Calculated properties

compound & system & method & remark & fluorine binding energy with respect to interstitial F 5.5 Å into amorphous Al2O3 (positive = bound), Fermi level at the valence-band maximum of amorphous HfO2 [eV] & F binding energy relative to interstitial F 5.5 Å into a-Al2O3, positive if bound, EF at midgap of a-HfO2 [eV] \\
\hline
oxygen vacancy with incorporated fluorine near the interface between amorphous HfO2 and the amorphous Al2O3 beneath it & in the amorphous Al2O3, 5.0 Å away from interface 1 & DFT-HSE06 & one site in one model; includes a wider rearrangement of the stack; a lower state of another sort isn't counted; an unsure charge correction; a lower structure may be missing; not checked against measurements & 2.38 & 2.38 \\